DFT results

HCHO on a NiSi(010) surface terminated by both Ni and Si atoms (indexed with b < a < c) by rev-vdW-DF2 (remark: this method missed its lab check) → adsorption energy (negative if bound) -2.37 eV, formation energy (against CH4(g), H2O(g) and H2(g)) -0.03 eV
the aqueous equilibrium [TeCl2(OH)2(H2O)] + Cl⁻ + H⁺ ⇌ [TeCl3(OH)(H2O)] + H2O by PBE0-D3(BJ)/SMD//B3LYP-D4 with 12 explicit outer waters (remark: not checked against measurements, and ωB97M-V/SMD's mean absolute error on binding constants is 1.8 log units) → log10 of the equilibrium constant at 25 °C -2.3
β-Si₃N₄(0001) slab terminated by 6.0 NH₂ and 6.0 NH per square nanometer of surface, C atom (in C4H10AlO; bonded to H, O and 2 C) of the adsorbed product of the step N-H* + AlMe2(OiPr) → N-AlMe(OiPr)* + CH4, adsorbate coverage of 0.67 per nm² by r²SCAN on r²SCAN+rVV10 geometries (remark: the product may have lower forms) → Bader charge of C (ground state) 0.52 e, Bader charge of C (with the core hole, counting its charge) -0.56 e, adsorbate's gain of Bader electrons with the core hole (which overstates the charge transfer) 0.12
methylated amorphous SiO₂ with 2.8 × 10¹⁴ Si-CH₃/cm² and 1.4 × 10¹⁴ OH/cm² (SiOCH model), reaction [CO2]H* + RuO4 → [CO2]ORuO2(OH)* at a full inhibitor layer of HCOOH (bound by HCOOH + OH* → CHO2* + H2O; 1.4 per nm²), less one molecule per cell,, 1.45 nm² supercell, gas pressure 10 Pa by transition-state theory on rev-vdW-DF2//r²SCAN+rVV10 (remark: not checked against measurements; one patch of a glass that a learned potential made; the slab may have a lower form; with estimated vibrations) → Arrhenius activation energy of the reaction from the adsorbed state (250 °C) 0.66 eV, log10 of the rate constant of the reaction from the adsorbed state in s⁻¹ (250 °C) 5.6, log10 of the reverse rate constant in s⁻¹ (250 °C) -3.5, log10 of the reaction probability per collision (250 °C) -6.8
α-Al2O3 (R-3c), Si on Al's site next to Si on Al's site, charge -2, atom: Si with 3 O at 1.89 Å, 1 Si at 2.17 Å and 1 Al at 2.45 Å, part of the defect by PBEsol ΔSCF on r²SCAN geometries (remark: such values missed their lab check; the frozen core may make Si's shifts 10 to 20% too large) → core-level Si 2p binding-energy shift (relative to Si on Al's site at charge +1) -4.93 eV
InGaZnO₄ (amorphous), O atom (bonded to 1 In, 1 Ga and 1 Zn; 3.53 Å from the defect) at an O vacancy (charge 0; the missing O was bonded to 1 Ga and 2 Zn; nearest metals Zn at 1.8 Å, Zn at 2.4 Å, Ga at 3.5 Å, Zn at 3.6 Å and Zn at 3.6 Å) by HSE06 on r²SCAN geometries (remark: such values missed their lab check; a learned potential made the glass; it may ionize in a larger cell; includes a lasting rearrangement of the glass) → quadrupole coupling C_Q of ¹⁷O 5.28 MHz
reaction Co(acac)3(g) + 2 SiH2I2(g) → CoSi2(s) + 2 CH3CCH(g) + 3 CH2CO(g) + 3 CO(g) + 7/2 H2(g) + 4 HI(g), acac: acetylacetonate by r²SCAN+rVV10//rev-vdW-DF2 (remark: this method missed its lab check, putting depositions too far uphill) → electronic reaction energy 16.20 eV, reaction free energy with each gas at 1 bar (200 °C) 5.57 eV, reaction free energy with each gas at 1 bar (300 °C) 3.70 eV, reaction free energy with each gas at 1 bar (400 °C) 1.83 eV
gas-phase reaction HMe-amd → CH3NCCH2 + CH3NH2, HMe-amd: N,N'-dimethylacetamidine by ωB97M-V//PBE0-D3(BJ) (remark: not checked against measurements) → reaction enthalpy at 298 K 149.1 kJ/mol
water attack on the SiN_x model cluster Si(NH₂)₂F-NHSiH₃ in the aqueous phase with rupture of the Si–N bond, 4 additional explicit water molecules, pure water, associative mechanism by ωB97M-V/SMD//B3LYP-D4 (remark: this method missed its lab check; ωB97M-V's Si-N barriers are far below those from measured etch rates) → gas-phase electronic part of the Gibbs energy barrier at 25 °C -19.1 kJ/mol, continuum solvation part of the Gibbs energy barrier at 25 °C 9.1 kJ/mol, zero-point part of the Gibbs energy barrier at 25 °C 13.0 kJ/mol, thermal enthalpy part of the Gibbs energy barrier at 25 °C -6.1 kJ/mol, entropic (-TΔS) part of the Gibbs energy barrier at 25 °C 62.3 kJ/mol
non-crystalline In–Ga–Zn oxide with [In]:[Ga]:[Zn] = 3:1:1, O atom (neighbours Ga at 1.86 Å (which has 4 O), Ga at 1.91 Å (3 O), In at 2.07 Å (5 O); 2.64 Å from the defect) at an O vacancy holding one H (charge 0; as H on metal; the missing O was bonded to 3 In and 1 Ga; nearest metals Ga at 1.6 Å, In at 2.3 Å, In at 2.5 Å, In at 3.6 Å and Ga at 3.8 Å) by LAK on r²SCAN geometries (remark: a learned potential made the glass; it may ionize in a larger cell; this form is never the stable one in HSE06) → net s spin on the atom (in its PAW sphere) 0.014 electrons, net p spin on the atom (in its PAW sphere) 0.056 electrons
gas-phase reaction ScCl3(NH3) → ScCl3 + NH3 by a collision-limit estimate on ωB97M-V//PBE0-D3(BJ) (remark: not checked against measurements) → log10 of an upper bound on the high-pressure rate constant in s⁻¹ (200 °C) 0.2, log10 of an upper bound on the high-pressure rate constant in s⁻¹ (300 °C) 3.1, log10 of an upper bound on the high-pressure rate constant in s⁻¹ (400 °C) 5.1
clean molybdenum (110) surface, reaction NMe2* → NMe* + CH3* (ligand's decomposition on a metal; following HNMe2 → NMe2* + H), slab model with a 1.12 nm² lateral cell by r²SCAN+rVV10 → zero-point correction to the activation barrier -0.11 eV, zero-point correction to the reaction energy -0.12 eV
CH₃CH(CH₃)NCHCHNC(CH₂)CH₃ on the Al/Co-terminated (110) surface of CoAl by RPBE//rev-vdW-DF2 (remark: the same calculation in rev-vdW-DF2 missed its lab check on binding energies) → harmonic free energy of adsorption at 10 Pa (200 °C) 0.24 eV, harmonic free energy of adsorption at 10 Pa (300 °C) 0.59 eV, harmonic free energy of adsorption at 10 Pa (400 °C) 0.94 eV
vacancy on the O sublattice at the 180° ferroelectric domain wall on (010) in polar orthorhombic (Pca2₁) Hf₀.₅Zr₀.₅O₂, Pbca-like DW, reversed tetragonal mode, in-register polar layers, c-layered cations, q = +1, O site (CN = 3) at nonpolar parent position (0.25, 0.75, 0.25), A_DW = 53 Å² per defect, DW motion via the through-cation-plane O path by PBEsol on r²SCAN+rVV10 geometries (remark: not checked against measurements) → barrier for the same area of wall without the defect 0.729 eV
tetragonal CuAl₂ (copper dialuminide) (#140), titanium dopant on an aluminum site by RPBE + defect scattering theory (remark: not checked against measurements) → residual resistivity in the dilute limit (averaged over directions) 10.1 μΩ cm per at.%
(001)-oriented tetragonal SrTiO₃ with a clean TiO₂-terminated surface, etch step *OH + *OH → *O + H2O(g) (H2O forming from OH and a neighbouring OH; once the site has reacted with 2 HF), periodic surface cell, 1.21 nm² in area by HSE06-D3(BJ)//r²SCAN+rVV10 (remark: not checked against measurements) → desorption energy of the gaseous product 0.56 eV